When the reaction Al(C2H5)2(EtCp)* → Al(C2H5)2* + (EtCp)* on Al/Ir-terminated IrAl(110) is calculated with r2SCAN+rVV10//rev-vdW-DF2 (remark: this method puts whole depositions too far uphill), the reaction energy (each species adsorbed separately) is 0.24 eV.
We ran PBE0-D3(BJ)//ωB97X-D3(BJ) on the gas-phase dissociative ionization e⁻ + GaCl3(py) → GaCl2(py)⁺ + Cl + 2 e⁻ (py: pyridine) (remark: not checked against measurements) and found that its thermochemical threshold energy at 0 K is 10.48 eV.
When a Ga atom (bonded to 4 O at 1.82 to 1.85 Å) in amorphous InGaZnO_x (In/Ga/Zn molar ratio 1/3/2) (quenched, defect-free, sample ID 2) is calculated with LAK on r2SCAN geometries (remark: such values missed their lab check; a learned potential made the glass), the quadrupole coupling C_Q of ⁷¹Ga is -12.2 MHz.
We ran rev-vdW-DF2 on H loss from cyclo[C(CF3)CHC(CF3)OSiHO]* to the surface, giving cyclo[C(CF3)CHC(CF3)OSiO]* + H*, on Rh(111) (remark: not checked against measurements) and found that its reaction energy (each species adsorbed separately) is 0.17 eV.
We ran r2SCAN meta-GGA on cleavage on the (110) plane of TaAl3 [I4/mmm] (D022 structure, cut between atomic planes 1.36 Å apart, with Al outermost on one side and Ta and Al on the other) and found that its rigid separation energy (at a rigid opening of 1.4 Å) is 3.427 J/m², its rigid separation energy (at a rigid opening of 1.9 Å) is 3.989 J/m², its rigid separation energy (at a rigid opening of 2.6 Å) is 4.319 J/m², its rigid separation energy (at a rigid opening of 3.6 Å) is 4.489 J/m² and its rigid separation energy (rigidly separated, far apart) is 4.563 J/m².
When Sn at the coincidence interface of Cu(111) with Ru(0001) (one solute atom per 0.72 nm², matched at 13:12 surface cells, rotated by 16.1°, Ru strained by -2.7% and -2.7%) is calculated with DFT (PBEsol) (remark: the same calculation in r2SCAN missed its lab check; an idealized interface, with no sites tried inside the Ru; the conductor would break within itself first), the Rice-Wang change in the work of separation per solute atom (negative if embrittling) (solute on the Cu fracture surface) is -1.04 eV.
When Ga incorporated on the Nb sublattice (GaNb) in ζ-niobia is calculated with DD-RSH-CAM, the distance from the Ga atom to its nearest neighbour, O (charge 0) is 1.84 Å, the displacement of the Ga atom from the lattice site (charge 0) is 0.24 Å, the distance from the Ga atom to its nearest neighbour, O (charge -1) is 1.94 Å, the displacement of the Ga atom from the lattice site (charge -1) is 0.20 Å, the distance from the Ga atom to its nearest neighbour, O (charge -2) is 1.89 Å and the displacement of the Ga atom from the lattice site (charge -2) is 0.12 Å.
We ran LAK on r2SCAN geometries on an O atom (bonded to 3 In and 1 Zn; 3.53 Å from the defect) at interstitial H (charge -1; as H on metal; nearest metals Zn at 1.7 Å, In at 1.9 Å, Zn at 2.7 Å, In at 2.9 Å and Ga at 3.3 Å) in amorphous InGaZnO4 (remark: such values missed their lab check; a learned potential made the glass; usually not the lowest form at this charge; includes a lasting rearrangement of the glass) and found that its quadrupole coupling C_Q of ¹⁷O is -1.71 MHz.
When wurtzite GaN alloyed with Sc at 16.7% of cation sites, where Sc-containing and Sc-free basal cation planes alternate (zero stress, Ga40Sc8N48 supercell, lowest-energy unconstrained polarization switching path found for 48 formula units) is calculated with HSE06 on r2SCAN+rVV10 geometries (remark: not checked against measurements), the switching barrier is 93.1 meV per formula unit.
We ran RPBE + defect scattering theory on platinum monosilicide [Pnma, #62] (remark: not checked against measurements; the crystal distorts easily, so it may depend on the cell) and found that its residual resistivity per at.% of excess Pt (dilute limit, with Si vacancy as the compensating defect) is 35.2 μΩ cm and its residual resistivity per at.% of excess Si (dilute limit, with Pt vacancy as the compensating defect) is 73.2 μΩ cm.
We ran r2SCAN+rVV10 on the etch reaction ZnCl2(s) + 2 N2H4(g) → ZnCl2(N2H4)2(g) of bulk ZnCl2 [Pna21] and found that its overall reaction energy per atom removed is -0.55 eV.
We ran r2SCAN+rVV10 on a full inhibitor layer of (dimethylamino)trimethylsilane (bound by SiMe3(NMe2) + H* → SiC3H9* + C2H7N) on hydroxylated rutile SnO2(110), with 4.7 terminal OH and 4.7 bridging OH per nm² (2.3 molecules per nm² in a 1.29 nm² surface cell) (remark: this layer may not form) and found that its highest occupied level of the slab (relative to vacuum) is -6.74 eV and its lowest unoccupied level of the slab (relative to vacuum) is -5.02 eV.
We ran optB88-vdW//rev-vdW-DF2 on the surface reaction NH2* + O* ⟶ NH* + OH* on the Ni/Si-terminated NiSi(111) slab (remark: not checked against measurements) and found that its reaction energy (each species adsorbed separately) is 0.33 eV.
When Ge incorporated on the Te sublattice (GeTe) in sphalerite zinc telluride (chemical potentials referenced to the elemental phases) is calculated with r2SCAN+rVV10 with HSE06 band edges + a polaron self-interaction correction (remark: not checked against measurements), the formation energy with Fermi level in mid gap is 2.65 eV and the most stable charge with Fermi level in mid gap is -1 e.
We ran LAK on r2SCAN geometries on ZnO (P63mc) with Sb on 2.78% of the Zn sites (1.2×10²¹ cm⁻³) (periodic array of neutral dopants, at the undoped r2SCAN lattice, site symmetry 3m, no spin-orbit coupling) (remark: the same calculation in HSE06 missed its lab check; another form is close in energy, and other methods may prefer it) and found that its theoretical change in the band gap on doping (between the host-like band edges) is 0.390 eV.
When an intermediate of the gas-phase silylation Ir(CH2CHCHCH2)Cp + SiH4 → Ir(CH2CHCHCH2)(SiH3) + CpH (S = 0, its only reacting bonds being the original Ir–C and the newly formed Ir–Si) is calculated with ωB97M-V//ωB97X-D3(BJ) (remark: not checked against measurements), the enthalpy at 298 K relative to the separated reactants is -59.1 kJ/mol.